pre-reaction complex of the gas-phase ligand exchange WH(CH₃)₅ + BH₃ → WH₂(CH₃)₄ + BH₂CH₃, S = 0 by PBE0-D3(BJ)//ωB97X-D3(BJ) (remark: not checked against measurements) → 298 K enthalpy referenced to the isolated reactants -121.8 kJ mol⁻¹